Crystal, Case, Functional, Calculated bandgap energy [eV], observed
cubic gallium nitride, "(110)-oriented surface, film thickness 11.1 Å", DFT-PBEsol, 1.6, "bulk GaN (zincblende, F-43m): band gap 3.28 eV (0 K)"